{"compound": "LiYCu2As2", "space_group": "P-3m1", "method": "r²SCAN", "average Bader charge of Li [e]": 0.87, "average Bader charge of Y [e]": 1.78, "average Bader charge of Cu [e]": -0.02, "average Bader charge of As [e]": -1.30}
{"compound": "La2Pt4Ga3", "space_group": "Cmce", "method": "r²SCAN", "average Bader charge of La [e]": 1.59, "average Bader charge of Pt [e]": -1.14, "average Bader charge of Ga [e]": 0.46}
{"compound": "NbVCl6", "space_group": "P-31m", "method": "r2SCAN+U+rVV10", "average Bader charge of Nb [e]": 2.11, "average Bader charge of V [e]": 1.46, "average Bader charge of Cl [e]": -0.59}
{"compound": "ThRu₃C", "space_group": "Pm3̄m", "method": "r²SCAN", "average Bader charge of Th [e]": 1.69, "average Bader charge of Ru [e]": -0.21, "average Bader charge of C [e]": -1.06}
{"compound": "Ag₂Ti₄O₉", "space_group": "C2/m", "method": "r²SCAN", "average Bader charge of Ag [e]": 0.70, "average Bader charge of Ti [e]": 2.30, "average Bader charge of O [e]": -1.18}
{"compound": "Fr₃TeSe", "space_group": "P6̄", "method": "r2SCAN+rVV10", "average Bader charge of Fr [e]": 0.74, "average Bader charge of Te [e]": -1.44, "average Bader charge of Se [e]": -0.77}
{"compound": "Sr₂Mg₃", "space_group": "Cmce", "method": "r²SCAN", "average Bader charge of Sr [e]": 1.20, "average Bader charge of Mg [e]": -0.80}
{"compound": "TlPO4", "space_group": "Cmcm", "method": "r²SCAN", "average Bader charge of Tl [e]": 1.84, "average Bader charge of P [e]": 3.87, "average Bader charge of O [e]": -1.43}
{"compound": "YNiAl₄Ge₂", "space_group": "R3̄m", "method": "r²SCAN", "average Bader charge of Y [e]": 1.71, "average Bader charge of Ni [e]": -3.81, "average Bader charge of Al [e]": 1.72, "average Bader charge of Ge [e]": -2.38}
{"compound": "Ti₃W₂MoB₄", "space_group": "Amm2", "method": "r²SCAN", "average Bader charge of Ti [e]": 1.27, "average Bader charge of W [e]": 0.27, "average Bader charge of Mo [e]": 0.42, "average Bader charge of B [e]": -1.19}
{"compound": "YNb2Ga2", "space_group": "I4/mmm", "method": "r²SCAN", "average Bader charge of Y [e]": 1.65, "average Bader charge of Nb [e]": 0.32, "average Bader charge of Ga [e]": -1.14}
{"compound": "Mn₆O₇F₅", "space_group": "C2", "method": "r2SCAN+U", "average Bader charge of Mn [e]": 1.94, "average Bader charge of O [e]": -1.12, "average Bader charge of F [e]": -0.75}
{"compound": "NaFeP2O7", "space_group": "P21/c", "method": "r2SCAN+U", "average Bader charge of Na [e]": 0.91, "average Bader charge of Fe [e]": 2.08, "average Bader charge of P [e]": 3.88, "average Bader charge of O [e]": -1.54}
{"compound": "ZrPdIn₂", "space_group": "Cmcm", "method": "r²SCAN", "average Bader charge of Zr [e]": 1.42, "average Bader charge of Pd [e]": -1.18, "average Bader charge of In [e]": -0.12}
{"compound": "V₃WMo₄", "space_group": "P4/mmm", "method": "r²SCAN", "average Bader charge of V [e]": 0.70, "average Bader charge of W [e]": -0.34, "average Bader charge of Mo [e]": -0.44}
{"compound": "CaCu5-type NdPt₅", "method": "r²SCAN", "average Bader charge of Nd [e]": 1.86, "average Bader charge of Pt [e]": -0.37}